r2SCAN predicts that the recoil ejection of Br from the surface of p(2×2)-reconstructed Si(100) slab (initially adsorbate-free, tilted dimers) with HBr added at an areal density of 1.7 nm⁻² (primary knock-on atom Br in the topmost position, 1 Br–Si bond to the slab, directed along the normal toward vacuum, 1.18 nm² cell, 0 K) has an initial length of the Br–Si bond to the surface of 2.25 Å and an atoms-in-molecules (AIM) charge on the kicked Br before the impulse of -0.67 e.